Simulation summary

1. one palladium atom incorporated on the silicon sublattice of ScSi at 2.1 Å below the scandium-terminated (010) face, axes c < a < b: BEEF-vdW on rescaled rev-vdW-DF2 geometries (remark: the same calculation in rev-vdW-DF2 missed its lab check on pure metals; reference state: run without spin, though it may be magnetic) segregation energy relative to the equivalent site 5.4 Å below the surface (negative if this site is favored) -0.16 eV
2. single Mn adatom at a close-packed step of Pt(100): transition-state theory on r2SCAN+rVV10 (remark: this method missed its lab check on barriers; the prefactor is assumed, and may be tenfold off) push-out rate per path for descending the step at 25 °C 0.0033 s⁻¹, push-out rate per path for descending the step at 100 °C 3.5 s⁻¹, push-out rate per path for descending the step at 250 °C 10000 s⁻¹, push-out rate per path for descending the step at 400 °C 830000 s⁻¹
3. orthorhombic YF<sub>3</sub> [Pnma, #62], P in an interstitial position: r2SCAN (remark: the spin is unsure; a lower state may be missing) unpaired electron count at charge -4 1, local magnetic moment on the P atom in charge state 0, within its PAW sphere 0.40 μB, local magnetic moment on the P atom in charge state -4, within its PAW sphere -0.03 μB
4. GaN [P6<sub>3</sub>mc, #186], cadmium on the gallium sublattice at a threading screw dislocation with b = [0001], Burgers vector [0001], line along [0001], lowest core structure found, one defect per 10.4 Å of line: r2SCAN (remark: not checked against measurements) (0/-1) transition level above the bulk valence band maximum for the defect at the dislocation core 1.24 eV, charge transition level ε(0/-1) in the bulk, relative to the VBM 0.22 eV
5. amorphous indium gallium zinc oxide with an atomic ratio of In:Ga:Zn = 4:1:1, O atom (bonded to 3 In and 1 Ga; 3.72 Å from the defect) at interstitial H (charge -1; as a hydroxyl; nearest metals In at 2.6 Å, In at 2.7 Å, In at 2.8 Å, Zn at 3.2 Å and In at 3.2 Å): r2SCAN (remark: such values missed their lab check; a learned potential made the glass; it may ionize in a larger cell; metals trap two of the electrons, and in HSE06 such forms are almost never as stable as charge +1) C_Q(¹⁷O) 1.93 MHz, EFG asymmetry parameter η 0.73
6. the aqueous cleavage of the Ga-O bond of Ga(OH)2(H2O)-OSn(OH)3 (a cluster model of an oxide of In, Ga, Zn or Sn, such as IGZO or ITO) by HF with H3O⁺, 3 further explicit waters, etchant at 1 mol/L, its parts already together, a path on which the metal first binds the new group: ωB97M-V/C-PCM//B3LYP-D4 (remark: this method missed its lab check; includes the metal's uptake of water; the metal may hold too few waters; forms with a further bridge, which can be much lower, were left out) G(reactant complex) − G(separated reactants) at 25 °C -115.2 kJ mol⁻¹, Gibbs energy change at 25 °C on going from the separated reactants to transition state 1 (Ga-F formation accompanied by 2 H transfers) -99.9 kJ mol⁻¹, G<sub>rel</sub> of the intermediate after coordination of a new non-water ligand to the metal and before bond cleavage (25 °C, reference: separated reactants) -153.6 kJ mol⁻¹, Gibbs free energy of TS2 (Ga–O bond cleavage with H transfer) relative to the separated reactants at 25 °C -96.0 kJ mol⁻¹, Gibbs free energy of the product complex relative to the separated reactants at 25 °C -142.7 kJ mol⁻¹
7. bilayer of GaSe-type Ga2SeTe (Se-Ga-Ga-Te from the bottom) on ZrSe2 in AbC CaaC stacking, sites lettered from the bottom, anions in capitals, strained to a common lattice: HSE06-D3(BJ) on r2SCAN+rVV10 geometries (remark: not checked against measurements) potential step (top vacuum minus bottom vacuum) 417.8 mV
8. alpha-quartz SiO<sub>2</sub>, Si-site Re, charge 0, spin 1/2, about C2 symmetry, nucleus: Si with 4 O at 1.61 to 1.62 Å, 3.11 Å from the atom with the most spin, mean of 2 alike: PBEsol on HSE06 geometries (remark: the isotropic part lacks core polarization) A<sub>iso</sub>(²⁹Si) -24.8 MHz, b(²⁹Si) (A∥ = a + 2b) -1.94 MHz
9. Rh(111) (clean surface), I atom (bonded to H, and to 3 Rh of the surface) of intact adsorbed HI, coverage 1.01 per nm²: PBEsol ΔSCF on r2SCAN+rVV10 geometries (remark: not checked against measurements; at best metastable, as a reacted form is lower) I 3d5/2 binding energy shift relative to I bonded to H in gas-phase HI (work function of the adsorbate-free surface added) -1.52 eV
10. α-Al<sub>2</sub>O<sub>3</sub>, Y–Ge defect pair (Y<sub>Al</sub>–Ge<sub>Al</sub>), charge 0, spin 1/2, about C3 symmetry, nucleus: O with 4 Al at 1.83 to 1.99 Å, 4.19 Å from the atom with the most spin, mean of 3 alike: HSE06 (remark: this charge is never the stable one) integrated p spin density inside the atomic PAW sphere 0.003 electrons
11. GaP, O–Mg defect pair (O<sub>P</sub>–Mg<sub>Ga</sub>), charge -1, Cs symmetry, local vibrational mode: the 3rd highest of 3, in a phonon gap: HSE06 at r2SCAN's lattice (remark: its lab check passed, but had no case like this) ω<sub>harm</sub> (64-site cell, 1 k-point) 283 cm^-1
12. amorphous In-Ga-O with In:Ga = 1:2, O atom (bonded to 1 In and 2 Ga; 2.63 Å from the defect) (the higher in coupling of 2 such) at an O vacancy holding two H (charge 0; as two H on metals; the missing O was bonded to 3 Ga; nearest metals Ga at 1.9 Å, Ga at 2.3 Å, Ga at 2.4 Å, Ga at 2.9 Å and Ga at 3.0 Å): HSE06 on r2SCAN geometries (remark: such values missed their lab check; a learned potential made the glass) C_Q(¹⁷O) 4.30 MHz
13. perovskite CaTiO<sub>3</sub> with 1 K at Ca sites and 1 Nb at Ti sites among 8 formula units, one quasi-random cell, stress-free, space group P1, pseudocubic axes a ≤ b ≤ c, single domain at 0 K and fixed strain: r2SCAN+rVV10 with PBEsol's Born charges and ε∞ (remark: this method missed its lab check; the perovskite cell's tilts and polarity may come from its cation order; the cell is polar, so this may be a frozen ferroelectric's response; r2SCAN+rVV10 overestimates undoped CaTiO3's permittivity) lowest principal static dielectric constant 93.7, principal static dielectric constant ε<sub>2</sub> (ε<sub>1</sub> ≤ ε<sub>2</sub> ≤ ε<sub>3</sub>) 210, largest principal zero-frequency dielectric constant 229
14. elementary step CH<sub>3</sub>CH<sub>2</sub>CH* → CH<sub>3</sub>CH<sub>2</sub>C* + H* on the Al/Cu-terminated η2-CuAl(001) surface, with cell axes ordered b < c < a: harmonic transition-state theory on RPBE//rev-vdW-DF2 log10(k<sub>f</sub>/s⁻¹) at 200 °C -4.4, log10(k<sub>f</sub>/s⁻¹) at 300 °C -1.3, log10(k<sub>f</sub>/s⁻¹) at 400 °C 0.9, log10(k<sub>rev</sub>/s⁻¹) at 300 °C, per site at unit coverages 3.0
15. one Hf atom on free-standing monolayer 1H-MoTe2 with one Te vacancy in the upper face: HSE06+rVV10 on r2SCAN+rVV10 geometries (remark: not checked against measurements; assumes that the spin changes freely; leaving the opening costs more) activation energy for passing through the sheet from above, starting from the landing site 1.60 eV, activation energy for passing through the sheet from below, starting from the landing site 1.74 eV
16. bare Ti(0001), ordered monolayer of the amine C18H39N (R-NH2 → RNH2*, R = octadecyl), 5.39 molecules per nm², 2 per cell: rev-vdW-DF2 (remark: not checked against measurements; r2SCAN+rVV10's magnetism here may be an artefact) work function of the unfunctionalized surface 4.55 eV